Calculated properties

formula & case & functional & lowest cerium–ligand O Wiberg bond order & largest Ce–O(ligand) Wiberg bond index & lowest Wiberg index between cerium and an aqua ligand & greatest Ce–O_w Wiberg index among the water ligands \\
\hline
[Ce(H3SiO4)2(H2O)6]⁺(aq) & square antiprismatic, doublet, ligand bound by 2 O, protonated at O ×6; ligand, in any protonation state: silicate & ωB97M-V/SMD//B3LYP-D4 with no outer waters & 0.58 & 0.63 & 0.18 & 0.29 \\